* BaCo2O6 (P-31m, trigonal): PBEsol polycrystalline longitudinal sound velocity 5.678 km/s, transverse wave speed c_T in a polycrystalline solid 2.845 km/s, Debye temperature (elastic) 404.0 K
* Ba2Ge3Pd2Si3 (C2, monoclinic): BLYP E_form -0.43 eV per atom
* BaFGaGe (P4/nmm, tetragonal): SevenNet-0 (machine-learned potential) E_form -1.70 eV per atom
* AgBiO2 (C2/m, monoclinic): HSE06 E_form -0.70 eV per atom